DFT results

r²SCAN+rVV10 on rescaled rev-vdW-DF2 geometries run on one aluminum atom incorporated on the iridium sublattice of IrSi at 0.8 Å below the silicon-terminated (011) face, axes b < a < c (remark: the same calculation in rev-vdW-DF2 missed its lab check on pure metals) finished: substitution energy (Al taken from solid Al, Ir returned to solid Ir) = 0.10 eV
HSE06 ΔSCF on r²SCAN geometries run on low-density amorphous InGaZnO4 (5.24 g/cm³), Zn atom (neighbours O at 1.84, 1.91 and 1.99 Å; nearest metal Ga at 2.73 Å; 2.75 Å from the defect) at an O vacancy (charge +2; the missing O was bonded to 2 Ga and 1 Zn; nearest metals Zn at 2.8 Å, Ga at 3.0 Å, Ga at 3.1 Å, Ga at 3.1 Å and Zn at 3.1 Å) (remark: not checked against measurements; a learned potential made the glass; includes a lasting rearrangement of the glass; without the cell's charged background, about 0.2 eV higher per unit of positive charge) finished: core-level Zn 2p binding-energy shift (relative to its element's mean in the defect-free film) = 1.24 eV